Simulation summary

Formula	Symmetry	Functional	Result
Lu4N2TeSSe	Cm	PBEsol	B0 74 GPa
monoclinic CdHgSTe	No. 6	HSE06	electron effective mass 0.07 mₑ